We ran r²SCAN+rVV10 on trigonal Nb3TeI6Br (P3m1) and found that its field gradient Vzz (Nb) is -7.37 ×10²¹ V/m², its field gradient's asymmetry (Nb) is 0.00, its quadrupole coupling size (Nb) is 57.0 MHz, its highest NQR line (Nb) is 9.50 MHz, its field gradient Vzz (Te) is -4.09 ×10²¹ V/m² and its field gradient's asymmetry (Te) is 0.00.
When orthorhombic MnAlGeO5 (Pnnm) is calculated with r²SCAN+U, the electrons per atom (filled shells, Mn 3d) is 4.9, the band centre from the valence band top (filled shells, Mn 3d) is -3.36 eV, the electrons per atom (filled shells, Al 3p) is 0.6, the band centre from the valence band top (filled shells, Al 3p) is -4.29 eV, the electrons per atom (filled shells, Ge 4s) is 0.5 and the band centre from the valence band top (filled shells, Ge 4s) is -8.06 eV.
When tetragonal Mg5Rh4Bi (P4/mmm) is calculated with r²SCAN, the formation energy is -0.39 eV/atom.
We ran r²SCAN+rVV10 on rhombohedral Gd6BCl12 (R-3) and found that its magnetic moment is 2.26 μB/atom.
When Sc2Br3 (C2/m) is calculated with r²SCAN+rVV10 shifted to the HSE06 gap, the computed onset above band gap is 0.17 eV, the onset of direct absorption at 10 per μm is 1.49 eV, the direct absorption at 589 nm is 23 per μm and the efficiency of an ideal solar cell 0.5 μm thick by direct absorption is 27.0 %.
We ran r²SCAN on Sr2LaCu6 (P6/mmm) and found that its unscreened plasma energy of free electrons is 4.40 eV, its least unscreened plasma energy over polarisations is 3.84 eV, its lowest plasmon is 7.35 eV, its plasmonic quality −ε1/ε2 at 633 nm is 0.68, its sunlight absorbed by an opaque piece is 38 % and its daylight through a 10 nm film is 38 %.
We ran r²SCAN on tetragonal Sr2IrPt3As4 (P-4m2) and found that its sizes of spin moments (with spin-orbit coupling, Ir) is 0.15 μB and its net spin moment (with spin-orbit coupling) is 0.24 μB per formula unit.
We ran r²SCAN on orthorhombic RhPt3Sn (Cmcm) and found that its magnetic moment is 0.14 μB/atom.